Simulation summary

We ran r2SCAN shifted to the HSE06 gap on Rb2PuO2F4 [C2/m] and found that its refractive index at 589 nm at 37° to the c axis is 1.53, its b-axis refractive index at 589 nm is 1.55 and its 589 nm refractive index along an indicatrix axis inclined at 39° to a is 1.75. We ran r2SCAN meta-GGA on NaEuAs2O7 [C2] and found that its mean Na Bader volume is 9.3 Å3, its mean Eu Bader volume is 15.6 Å3, its mean As Bader volume is 7.8 Å3 and its mean O Bader volume is 17.6 Å3.